triclinic Cu3Fe4V6O24 (P1) was studied in r2SCAN+U, where its electron density-of-states effective mass equals 11 m₀, its conduction band effective density of states N_c at 300 K equals 8.9e+20 cm⁻³, its energy separation to the next conduction band of the same spin equals 0.16 eV, its separation between the spin-up and spin-down conduction band minima equals 0.19 eV, its effective mass of holes equals 19 m₀ and its valence band DOS mass equals 10 m₀.
Within r2SCAN+U, MnNbO3 (P-1) is found to have an electron density-of-states effective mass of 2.4 m₀, a conduction band effective density of states N_c at 300 K of 9.2e+19 cm⁻³, an energy separation to the next conduction band of the same spin of 0.72 eV, an effective mass of holes of 3.0 m₀, a valence band DOS mass of 5.4 m₀ and a N_V (300 K) of 3.2e+20 cm⁻³.
orthorhombic CsTl2TaO4 (Imm2) was studied in r²SCAN, where its electron density-of-states effective mass equals 0.71 m₀, its conduction band effective density of states N_c at 300 K equals 1.5e+19 cm⁻³, its gap to the next-higher conduction band equals 1.06 eV, its effective mass of holes equals 1.9 m₀, its valence band DOS mass equals 2.7 m₀ and its N_V (300 K) equals 1.1e+20 cm⁻³.
tetragonal C12H8CdN2O4S (P-421m) was studied in r2SCAN+rVV10, where its electron density-of-states effective mass equals 13 m₀, its conduction band effective density of states N_c at 300 K equals 1.2e+21 cm⁻³, its gap to the next-higher conduction band equals 0.00 eV, its effective mass of holes equals 2.0 m₀, its valence band DOS mass equals 3.9 m₀ and its N_V (300 K) equals 1.9e+20 cm⁻³.
PbGaTaO5 (C2/c) was studied in r²SCAN, where its electron density-of-states effective mass equals 2.5 m₀, its conduction band effective density of states N_c at 300 K equals 9.8e+19 cm⁻³, its gap to the next-higher conduction band equals 0.18 eV, its effective mass of holes equals 0.77 m₀, its valence band DOS mass equals 0.87 m₀ and its N_V (300 K) equals 2e+19 cm⁻³.
Within r2SCAN+rVV10, monoclinic bismuth(V) fluoride (C2/c) is found to have an electron density-of-states effective mass of 0.93 m₀, a conduction band effective density of states N_c at 300 K of 2.3e+19 cm⁻³, a gap to the next-higher conduction band of 1.25 eV, an effective mass of holes of 21 m₀, a valence band DOS mass of 26 m₀ and a N_V (300 K) of 3.3e+21 cm⁻³.
orthorhombic NaNb6O15F (Amm2) was studied in r²SCAN, where its electron density-of-states effective mass equals 1.5 m₀, its conduction band effective density of states N_c at 300 K equals 4.4e+19 cm⁻³, its gap to the next-higher conduction band equals 0.04 eV, its effective mass of holes equals 3.6 m₀, its valence band DOS mass equals 4.4 m₀ and its N_V (300 K) equals 2.3e+20 cm⁻³.
Within r²SCAN, AgAu(CN)4 (P2/c) is found to have an electron density-of-states effective mass of 2.2 m₀, a conduction band effective density of states N_c at 300 K of 8.3e+19 cm⁻³, a gap to the next-higher conduction band of 0.00 eV, an effective mass of holes of 7.8 m₀, a valence band DOS mass of 6.3 m₀ and a N_V (300 K) of 4e+20 cm⁻³.
Within r2SCAN+U+rVV10, Cs5FeO4 (P21/c) is found to have an electron density-of-states effective mass of 0.34 m₀, a conduction band effective density of states N_c at 300 K of 4.9e+18 cm⁻³, an energy separation to the next conduction band of the same spin of 0.43 eV, a separation between the spin-up and spin-down conduction band minima of 0.04 eV, an effective mass of holes of 39 m₀ and a valence band DOS mass of 9.7 m₀.
orthorhombic YOsH5 (Cmcm) was studied in r²SCAN, where its electron density-of-states effective mass equals 2.7 m₀, its conduction band effective density of states N_c at 300 K equals 1.1e+20 cm⁻³, its gap to the next-higher conduction band equals 0.51 eV, its effective mass of holes equals 1.4 m₀, its valence band DOS mass equals 7.1 m₀ and its N_V (300 K) equals 4.7e+20 cm⁻³.
Within r²SCAN, NaBe2AsH2 (P21/m) is found to have an electron density-of-states effective mass of 1.7 m₀, a conduction band effective density of states N_c at 300 K of 5.4e+19 cm⁻³, a gap to the next-higher conduction band of 0.48 eV, an effective mass of holes of 1.3 m₀, a valence band DOS mass of 2.5 m₀ and a N_V (300 K) of 1e+20 cm⁻³.
marcasite-type nickel diselenide was studied in r²SCAN, where its electron density-of-states effective mass equals 2.7 m₀, its conduction band effective density of states N_c at 300 K equals 1.1e+20 cm⁻³, its energy separation to the next conduction band of the same spin equals 0.00 eV, its effective mass of holes equals 0.59 m₀, its valence band DOS mass equals 1.4 m₀ and its N_V (300 K) equals 4.2e+19 cm⁻³.
MnTi2(PO4)3 (R-3c) was studied in r2SCAN+U, where its electron density-of-states effective mass equals 11 m₀, its conduction band effective density of states N_c at 300 K equals 9.7e+20 cm⁻³, its energy separation to the next conduction band of the same spin equals 0.00 eV, its separation between the spin-up and spin-down conduction band minima equals 1.25 eV, its effective mass of holes equals 4.4 m₀ and its valence band DOS mass equals 4.6 m₀.
trigonal CsRbTiBr6 (P312) was studied in r2SCAN+rVV10, where its electron density-of-states effective mass equals 9.4 m₀, its conduction band effective density of states N_c at 300 K equals 7.3e+20 cm⁻³, its gap to the next-higher conduction band equals 0.00 eV, its effective mass of holes equals 11 m₀, its valence band DOS mass equals 20 m₀ and its N_V (300 K) equals 2.2e+21 cm⁻³.
Within r2SCAN+rVV10, monoclinic C7H4OCl2 (P21) is found to have an electron density-of-states effective mass of 3.7 m₀, a conduction band effective density of states N_c at 300 K of 1.8e+20 cm⁻³, a gap to the next-higher conduction band of 0.00 eV, an effective mass of holes of 3.2 m₀, a valence band DOS mass of 4.4 m₀ and a N_V (300 K) of 2.3e+20 cm⁻³.
Within r2SCAN+rVV10, trigonal HgInZrI6 (P312) is found to have an electron density-of-states effective mass of 3.5 m₀, a conduction band effective density of states N_c at 300 K of 1.7e+20 cm⁻³, an energy separation to the next conduction band of the same spin of 0.58 eV, an effective mass of holes of 5.9 m₀, a valence band DOS mass of 10 m₀ and a N_V (300 K) of 8.2e+20 cm⁻³.
Sr2Al6O11 (Pnnm) was studied in r²SCAN, where its electron density-of-states effective mass equals 0.44 m₀, its conduction band effective density of states N_c at 300 K equals 7.4e+18 cm⁻³, its gap to the next-higher conduction band equals 0.26 eV, its effective mass of holes equals 13 m₀, its valence band DOS mass equals 11 m₀ and its N_V (300 K) equals 8.8e+20 cm⁻³.
orthorhombic Na2AgPS4 (Pmn21) was studied in r²SCAN, where its electron density-of-states effective mass equals 2.2 m₀, its conduction band effective density of states N_c at 300 K equals 7.9e+19 cm⁻³, its gap to the next-higher conduction band equals 0.08 eV, its effective mass of holes equals 1.3 m₀, its valence band DOS mass equals 1.3 m₀ and its N_V (300 K) equals 3.9e+19 cm⁻³.
monoclinic C5H14AsNO4 (P21) was studied in r2SCAN+rVV10, where its electron density-of-states effective mass equals 1.3 m₀, its conduction band effective density of states N_c at 300 K equals 3.7e+19 cm⁻³, its gap to the next-higher conduction band equals 1.29 eV, its effective mass of holes equals 20 m₀, its valence band DOS mass equals 12 m₀ and its N_V (300 K) equals 1.1e+21 cm⁻³.
tetragonal ordered SrTe0.8S0.2 (I4/mmm) was studied in r2SCAN+rVV10, where its electron density-of-states effective mass equals 0.60 m₀, its conduction band effective density of states N_c at 300 K equals 1.2e+19 cm⁻³, its gap to the next-higher conduction band equals 0.06 eV, its effective mass of holes equals 0.66 m₀, its valence band DOS mass equals 1.2 m₀ and its N_V (300 K) equals 3.3e+19 cm⁻³.
Within r2SCAN+rVV10, Tl2S3 (Cmc21) is found to have an electron density-of-states effective mass of 0.31 m₀, a conduction band effective density of states N_c at 300 K of 4.3e+18 cm⁻³, a gap to the next-higher conduction band of 0.56 eV, an effective mass of holes of 1.6 m₀, a valence band DOS mass of 3.0 m₀ and a N_V (300 K) of 1.3e+20 cm⁻³.
orthorhombic NaSF5 (Pnma) was studied in r²SCAN, where its electron density-of-states effective mass equals 9.5 m₀, its conduction band effective density of states N_c at 300 K equals 7.3e+20 cm⁻³, its gap to the next-higher conduction band equals 0.00 eV, its effective mass of holes equals 11 m₀, its valence band DOS mass equals 16 m₀ and its N_V (300 K) equals 1.6e+21 cm⁻³.
monoclinic AgHg4F10 (C2/m) was studied in r²SCAN, where its electron density-of-states effective mass equals 4.6 m₀, its conduction band effective density of states N_c at 300 K equals 2.5e+20 cm⁻³, its energy separation to the next conduction band of the same spin equals 0.23 eV, its effective mass of holes equals 4.4 m₀, its valence band DOS mass equals 7.2 m₀ and its N_V (300 K) equals 4.9e+20 cm⁻³.
Within r2SCAN+rVV10, orthorhombic Cs8Sb2Te (Immm) is found to have an electron density-of-states effective mass of 0.32 m₀, a conduction band effective density of states N_c at 300 K of 4.4e+18 cm⁻³, a gap to the next-higher conduction band of 0.68 eV, an effective mass of holes of 1.6 m₀, a valence band DOS mass of 2.4 m₀ and a N_V (300 K) of 9.4e+19 cm⁻³.